Computed values

GAM gives LiTiTe2 (P-3m1) (on the lattice of LiScTe2) (remark: without LO-TO splitting) a maximum zone-center phonon frequency (no LO-TO splitting) of 214 1/cm.
r2SCAN predicts that Al₂B₂P₃Sb (No. 160) has a me* of 0.36 m₀.
r²SCAN+SOC predicts that IrSrCsH₆ (No. 216) has an average volume per atom of 15.2 Å^3/atom.
PET-OMAD-S (machine-learned potential) gives SnSi3 (P3m1) (-0.75% biaxial strain in the (0001) plane) an average volume per atom of 23.0 Å^3/atom.
PBEsol predicts that NiCoBaAs₂ (No. 119) has a formation energy per atom of -0.66 eV per atom.
optB88-vdW gives Ga₂In₃AsSb₄ (No. 160) a formation energy per atom of -0.13 eV per atom.
r²SCAN+SOC gives V₃TaHf₂N₆ (No. 155) (with the lattice vectors of Hf₂TaNb₃N₆) a N(E) within ~0.4 eV of EF of 0.475 states/eV per atom.
LDA gives SrYIr4 (F-43m) (remark: doubtful: it includes the strain energy of another functional's geometry) a formation energy per atom of -0.52 eV per atom.
PBEsol gives Cu7Te (Fm-3m) a lowest Γ-point phonon frequency excluding acoustic modes (imaginary reported as negative) of 79.33 1/cm, a λ of 0.429 and an electron MFP at 300 K of 7.650 nm.
PBEsol predicts that CaO₂ (calcium peroxide) (No. 15) (+1% [010] uniaxial strain) (remark: without LO-TO splitting) has a maximum zone-center phonon frequency (no LO-TO splitting) of 887 1/cm.
r²SCAN+rVV10 predicts that ordered PtSi₀.₇₅Ge₀.₂₅ (No. 6) (-1% [001] uniaxial strain) has an average volume per atom of 15.2 Å^3/atom.
r2SCAN gives PtCoY₂B (No. 123) (+3% equibiaxial strain in (110)) a N(E) within ~0.2 eV of EF of 0.657 states/eV per atom, an energy relative to the unstrained structure of 20.86 meV/atom and a mean in-plane stress (negative in compression) of 5.931 GPa.
TASK gives CuAlTe₂ (copper aluminum ditelluride) (No. 166) a N(E) within ~0.2 eV of EF of 0.318 states/eV per atom and a ⟨vF⟩ of 5.076 10⁵ m/s.
PET-OMat-S (machine-learned potential) predicts that CaPd2Sn (P4/mmm) has a lowest Γ-point phonon frequency excluding acoustic modes (imaginary reported as negative) of 45.87 1/cm.
r2SCAN gives B2NP (P3m1) (+3% biaxial strain in the (10-10) plane) an energy relative to the unstrained structure of 27.05 meV/atom and a mean in-plane stress (negative in compression) of 15.79 GPa.
WC gives Zn2C (P-3m1) a computed energy band gap of 0.00 eV.